Within DFT (r2SCAN), Cr at the Σ5 (001) twist grain boundary in bcc Mo (substituting for Mo 0.4 Å from the boundary plane, one solute atom per 0.99 nm²) (remark: this method missed its lab check) is found to have a segregation energy from a substitutional site in bulk Mo (negative if bound) of -0.43 eV.